Simulation summary

Within r2SCAN+U, V4O9 (Pnma) is found to have a formation enthalpy of -2.37 eV atom⁻¹.
TiNbB4 (P6/mmm) was studied in r2SCAN+rVV10, where its modulus of rigidity equals 252 GPa and its elastic modulus equals 582 GPa.
Hf36In18BN18 (Cm) (no spin) was studied in r²SCAN, where its formation enthalpy equals -1.11 eV atom⁻¹.
Within r²SCAN, Y5C (R-3m) is found to have an average volume per atom of 28.5 Å^3/atom.